Computed values

We ran r2SCAN+D3 on rock-salt NaBr (space group Fm-3m) and found that its highest phonon at Γ with LO-TO splitting is 215 cm⁻¹ and its LO phonon at Γ is 215 cm⁻¹. As measured, it has a zone-centre LO phonon of 201 cm⁻¹.

We ran r2SCAN+D4 on scheelite-type strontium molybdate and found that its highest phonon at Γ with LO-TO splitting is 920 cm⁻¹.

When Sc3CrO6 (space group R-3) is calculated with r2SCAN+D4 (remark: with HSE06's ε∞), the highest phonon at Γ with LO-TO splitting is 762 cm⁻¹.

We ran r2SCAN meta-GGA on WTe2 (tungsten ditelluride) (space group Pmn2_1) (remark: the same as without the splitting, since it is a metal in r²SCAN) and found that its highest phonon at Γ with LO-TO splitting is 240 cm⁻¹.

We ran PBE0 on scheelite-type BaMoO4 (space group I41/a) and found that its highest phonon at Γ with LO-TO splitting is 938 cm⁻¹.

When cubic boron arsenide is calculated with r2SCAN meta-GGA, the highest phonon at Γ with LO-TO splitting is 699 cm⁻¹ and the LO phonon at Γ is 699 cm⁻¹. In experiments on it, the zone-centre LO phonon is 714 cm⁻¹ (zinc blende, Raman scattering).

When T′-Nd2CuO4 (space group I4/mmm) is calculated with DFT (PBEsol) (remark: the same as without the splitting, since it is a metal in PBEsol), the highest phonon at Γ with LO-TO splitting is 513 cm⁻¹.

When CaWO4 (space group I41/a) is calculated with r2SCAN+D3, the highest phonon at Γ with LO-TO splitting is 928 cm⁻¹.

We ran HSE06+D3 on orthorhombic palladium diselenide and found that its highest phonon at Γ with LO-TO splitting is 291 cm⁻¹.

When YAG (YAG) is calculated with HSE06 hybrid DFT, the highest phonon at Γ with LO-TO splitting is 871 cm⁻¹.

When ZnTe (space group F-43m) is calculated with r2SCAN0, the highest phonon at Γ with LO-TO splitting is 210 cm⁻¹ and the LO phonon at Γ is 210 cm⁻¹. Measurements on it find a zone-centre LO phonon of 25.5 meV (300 K).

We ran r2SCAN+D3 on CuAs2O4 (copper(II) metaarsenite) (space group P4_2/mbc) (remark: with HSE06's ε∞) and found that its highest phonon at Γ with LO-TO splitting is 788 cm⁻¹.

When chalcopyrite zinc germanium phosphide (space group I-42d) is calculated with DFT (PBEsol), the highest phonon at Γ with LO-TO splitting is 393 cm⁻¹.

When Ag2WO4 (space group Pnn2) is calculated with DFT (PBEsol), the highest phonon at Γ with LO-TO splitting is 870 cm⁻¹.

We ran r2SCAN+D4 on M-type hexaferrite BaFe12O19 (remark: with PBEsol+U's ε∞) and found that its highest phonon at Γ with LO-TO splitting is 692 cm⁻¹.

When AgAuTe4 (space group P2/c) is calculated with r2SCAN+rVV10 (remark: the same as without the splitting, since it is a metal in r²SCAN+rVV10), the highest phonon at Γ with LO-TO splitting is 172 cm⁻¹.

When zircon-type holmium phosphate is calculated with r2SCAN+D4, the highest phonon at Γ with LO-TO splitting is 1194 cm⁻¹.

When tetragonal magnesium fluoride is calculated with DFT (PBEsol), the highest phonon at Γ with LO-TO splitting is 605 cm⁻¹.

We ran DFT (PBEsol) on rock-salt silver fluoride (remark: the same as without the splitting, since it is a metal in PBEsol) and found that its highest phonon at Γ with LO-TO splitting is 189 cm⁻¹. In experiments on AgF (Fm-3m), the zone-centre LO phonon is 9.6 THz (NaCl structure).

We ran PBE+D3 on rutile-type manganese(II) fluoride (remark: D3 may have made this false) and found that its highest phonon at Γ with LO-TO splitting is 467 cm⁻¹.

When C (space group Fd-3m) is calculated with AM05 (remark: the same as without the splitting, since it has no polar mode), the highest phonon at Γ with LO-TO splitting is 1313 cm⁻¹. In the lab, it shows a zone-centre LO phonon of 1332 cm⁻¹ (diamond).

We ran RPBE on gahnite (zinc aluminate) and found that its highest phonon at Γ with LO-TO splitting is 773 cm⁻¹.

We ran r2SCAN+D3 on rock-salt sodium fluoride and found that its highest phonon at Γ with LO-TO splitting is 430 cm⁻¹ and its LO phonon at Γ is 430 cm⁻¹. When it is measured, the zone-centre LO phonon is 414 cm⁻¹ (infrared reflectivity oscillator fit).

We ran revPBE on MnWO4 (manganese tungstate) (space group P2/c) and found that its highest phonon at Γ with LO-TO splitting is 804 cm⁻¹.

When MgO (magnesium oxide) is calculated with r2SCAN+rVV10, the highest phonon at Γ with LO-TO splitting is 725 cm⁻¹ and the LO phonon at Γ is 725 cm⁻¹. Experiment gives MgO (Fm-3m) a zone-centre LO phonon of 717 cm⁻¹ (NaCl type, infrared reflection analysis).

We ran MS2 on rock-salt lanthanum monosulfide (space group Fm-3m) (remark: the same as without the splitting, since it is a metal in MS2) and found that its highest phonon at Γ with LO-TO splitting is 262 cm⁻¹.

We ran r2SCAN+rVV10 on wurtzite CdSe (space group P63mc) and found that its highest phonon at Γ with LO-TO splitting is 207 cm⁻¹. As measured, it has a zone-centre LO phonon of 218 cm⁻¹ (hexagonal, infrared lattice spectra).

We ran r2SCAN0 on fluorite cadmium fluoride (space group Fm-3m) and found that its highest phonon at Γ with LO-TO splitting is 402 cm⁻¹ and its LO phonon at Γ is 402 cm⁻¹. As measured, it has a zone-centre LO phonon of 380 cm⁻¹ (fluorite, 298 K).

When hexagonal copper(II) sulfide is calculated with optB88-vdW (remark: the same as without the splitting, since it is a metal in optB88-vdW), the highest phonon at Γ with LO-TO splitting is 418 cm⁻¹.

We ran PBE+D3 on LaVO4 (space group P21/c) and found that its highest phonon at Γ with LO-TO splitting is 917 cm⁻¹.

When ceria (CeO2) (space group Fm-3m) is calculated with PBE0, the highest phonon at Γ with LO-TO splitting is 589 cm⁻¹ and the LO phonon at Γ is 589 cm⁻¹. As measured, it has a zone-centre LO phonon of 597 cm⁻¹ (fluorite).

We ran revPBE on ZnO (zinc oxide) and found that its highest phonon at Γ with LO-TO splitting is 509 cm⁻¹. When it is measured, the zone-centre LO phonon is 583 cm⁻¹ (wurtzite, E1, bulk, Raman).